First-principles data

1. Cr2Pt3 (I4/mmm, tetragonal), with the lattice vectors of V2Pt3: DFT-PBEsol density of states within about 0.2 eV of the Fermi energy 1.014 states/eV per atom, spin polarisation near the Fermi level 12.37 %, highest spin moment of any atom 0.475 μB
2. VNb2Rh3 (P4/mmm, tetragonal): DFT (LDA) density of states within about 0.2 eV of the Fermi energy 0.956 states/eV per atom
3. ZrAuAl (P63mc, hexagonal), with the lattice vectors of ZrAuGa: DFT-PBEsol density of states within about 0.2 eV of the Fermi energy 0.305 states/eV per atom, ħω_p (directional average) 2.330 eV, in-plane Drude plasma frequency 2.498 eV, ħω_p,c 1.951 eV, (ρλ)_avg over directions 34.17 10⁻¹⁶ Ω m², basal-plane ρλ 32.95 10⁻¹⁶ Ω m²
4. Ta3Ge2Si4 (C222): OFR2 density of states within about 0.2 eV of the Fermi energy 0.353 states/eV per atom
5. Ca2Ag2Al (Immm, orthorhombic): hybrid DFT (HSE06) density of states within about 0.2 eV of the Fermi energy 0.376 states/eV per atom, GH 23.30 GPa, aggregate Young's modulus Y (VRH) 59.97 GPa, Poisson's ratio νH in the Hill approximation 0.287, longitudinal sound velocity vl (polycrystalline) 4.231 km/s, polycrystalline transverse sound velocity 2.312 km/s
6. La2CoRh2Ni (C2/m, monoclinic), under uniaxial strain of +1.6% in the [010] direction: DFT-PBEsol density of states within about 0.2 eV of the Fermi energy 0.786 states/eV per atom, E_strain 1.611 meV per atom, tension-positive uniaxial stress 1.878 GPa
7. HgZn2Sn2Te5 (Imm2): r2SCAN+SOC (remark: doubtful) density of states within about 0.2 eV of the Fermi energy 0.258 states/eV per atom
8. Sc2TiCu3 (Cmmm, orthorhombic): HSE03 density of states within about 0.2 eV of the Fermi energy 0.548 states/eV per atom, spin polarisation near the Fermi level -6.96 %, highest spin moment of any atom 1.345 μB
9. ZrCu2Ga (P4/mmm, tetragonal): DFT (LDA) density of states within about 0.2 eV of the Fermi energy 0.846 states/eV per atom, average Fermi velocity 3.721 10⁵ m/s
10. Ti2AlC (R-3m): rev-vdW-DF2 density of states within about 0.2 eV of the Fermi energy 0.365 states/eV per atom, average Fermi velocity 3.862 10⁵ m/s, ΔE (vs. P63/mmc phase) 41.01 meV per atom
11. CoB (Pnma, orthorhombic): DFT (r2SCAN) density of states within about 0.2 eV of the Fermi energy 0.191 states/eV per atom
12. NaAuZn2Sn (I4mm, tetragonal): SG4 density of states within about 0.2 eV of the Fermi energy 0.407 states/eV per atom
13. La2PSe (P4/mmm): DFT-PBEsol density of states within about 0.2 eV of the Fermi energy 0.384 states/eV per atom, average Fermi velocity 6.627 10⁵ m/s, GH 44.06 GPa, aggregate Young's modulus Y (VRH) 111.7 GPa, C11 134.6 GPa, C12 80.91 GPa
14. MoCr8 (I4/mmm, tetragonal): vdW-DF3-opt2 density of states within about 0.2 eV of the Fermi energy 0.690 states/eV per atom
15. La2Y2PSbBi2 (P2/m), +2.4% biaxial strain in the (100) plane: DFT (LDA) density of states within about 0.2 eV of the Fermi energy 0.170 states/eV per atom, E_strain 9.622 meV per atom, direction-averaged in-plane stress σip (positive for tension) 2.145 GPa
16. Hf2IrRh (Fm-3m), on the lattice of Y2IrRh: hybrid DFT (HSE06) density of states within about 0.2 eV of the Fermi energy 0.659 states/eV per atom, average Fermi velocity 5.430 10⁵ m/s
17. TiV2RuN4 (P-3m1, trigonal): DFT-PBEsol density of states within about 0.2 eV of the Fermi energy 0.452 states/eV per atom, GH 203.6 GPa, aggregate Young's modulus Y (VRH) 508.1 GPa, C11 566.4 GPa, C12 178.4 GPa, C13 191.4 GPa
18. TaNbC2 (Pmmn, orthorhombic): TM density of states within about 0.2 eV of the Fermi energy 0.321 states/eV per atom
19. Ag2SnGeAs2 (P1, triclinic): TASK density of states within about 0.2 eV of the Fermi energy 0.143 states/eV per atom
20. SrPdCu2 (R-3m, rhombohedral), with the lattice vectors of SrAgCu2: LDA+SOC (remark: doubtful) density of states within about 0.2 eV of the Fermi energy 0.391 states/eV per atom
21. Cd2NF (I41/amd, tetragonal): DFT-PBEsol density of states within about 0.2 eV of the Fermi energy 0.099 states/eV per atom
22. Ti2PdRhZn2In2 (P-4m2, tetragonal): DFT (LDA) density of states within about 0.2 eV of the Fermi energy 0.329 states/eV per atom
23. BaNiBr6 (R-3m, rhombohedral): MVS density of states within about 0.2 eV of the Fermi energy 0.390 states/eV per atom
24. Mo2GeSi3 (Pmm2, orthorhombic), with the lattice vectors of Ti2GeSi3: BEEF-vdW density of states within about 0.2 eV of the Fermi energy 0.360 states/eV per atom
25. HfTi3CN (Amm2): DFT (r2SCAN) density of states within about 0.2 eV of the Fermi energy 0.512 states/eV per atom
26. AuAs (Imma, orthorhombic), with the lattice vectors of AuP: DFT-PBEsol density of states within about 0.2 eV of the Fermi energy 0.037 states/eV per atom
27. B19 TiPd, biaxially strained by +2.4% in the (100) plane, cell otherwise fixed: DFT (LDA) density of states within about 0.2 eV of the Fermi energy 1.194 states/eV per atom, average Fermi velocity 2.847 10⁵ m/s, E_strain 19.64 meV per atom, direction-averaged in-plane stress σip (positive for tension) 8.484 GPa
28. AgTe2S (Cm, monoclinic): HISS density of states within about 0.2 eV of the Fermi energy 0.265 states/eV per atom, average Fermi velocity 5.409 10⁵ m/s
29. Ba2Y2LiAg3 (I4mm, tetragonal): DFT (LDA) density of states within about 0.2 eV of the Fermi energy 0.831 states/eV per atom
30. AlIn3Te4 (Pm-3m): DFT (LDA) (remark: doubtful) density of states within about 0.2 eV of the Fermi energy 0.360 states/eV per atom
31. zinc-blende SnGe, ε_biax = -1.5% in the (110) plane: DFT (r2SCAN) density of states within about 0.2 eV of the Fermi energy 0.014 states/eV per atom, E_strain 5.338 meV per atom, direction-averaged in-plane stress σip (positive for tension) -1.901 GPa
32. LaScRu (P4/nmm, tetragonal): MS-B86bl density of states within about 0.2 eV of the Fermi energy 0.767 states/eV per atom